compound & symmetry & system & functional & remark & result \\
\hline
Ni$_{2}$Al$_{3}$ & P-3m1 & yttrium incorporated on the nickel sublattice, chemical potentials bounded by the elemental phases or spontaneous vacancy formation, competing compounds not considered & DFT (r2SCAN) & not checked against measurements & Y impurity formation energy in the Ni-rich limit, referenced to bulk Y 3.39 eV; Y impurity formation energy in the Al-rich limit, referenced to bulk Y 1.80 eV \\
β-Si3N4(0001) with 6.0 OH and 6.0 NH per nm² & - & Ta atom (bonded to 5 Cl, and to O of the surface) of intact adsorbed TaCl5, coverage 0.67 per nm² & r2SCAN+rVV10 & the surface is metastable, as it has a lower form; a bond of the surface opens & Ta-Cl bond length (min) 2.30 Å; distance from Ta to its farthest bonded Cl neighbor 2.50 Å; adsorbate–surface Ta–O bond length 2.00 Å; z coordinate relative to the highest non-hydrogen atom of the slab without adsorbate 2.0 Å \\